Computed values

Compound	Symmetry	System	Functional	Calculated band gap E_g [eV]	observed
PtAuGa	P63/mmc	-	PBEsol	0.00	-
YAlSi2	P-3m1, no. 164	-	HISS	0.00	-
Hg2InAlBr4	Cm, no. 8	-	HSE06	1.45	-
gallium niobate (GaNbO4)	F-43m, no. 216	ε_[110] = -0.75%, uniaxial	HSE06	6.57	-
Ge7Si3	R3m, no. 160	+1.6% biaxial strain parallel to (11-20)	HSE06	0.81	-
Y6Pd2LiHg3	I4mm	-	BLYP	0.00	-
Cd4Zn2Se5Te	Cm	-	RS-DDH	1.66	-
cadmium oxide (CdO)	R3m, no. 160	-	PBE0	1.74	CdO (Fm-3m): optical gap = 2.1 eV (mostly optical gaps, may exceed electronic gap)
magnesium metaborate (MgB2O4)	Cccm, no. 66	-	PBEsol	5.75	-
HfZrSnSe6	P312, no. 149	-1% biaxial strain parallel to (0001)	B1WC	0.71	-
BeAg2TiO4	I-42m, no. 121	-	DD-RSH-CAM	3.83	-
lithium iodide (LiI)	P63/mmc, no. 194	-	HSEsol+SOC	4.56	LiI (rock salt, Fm-3m): band gap = 6.1 eV (mostly low-temperature values)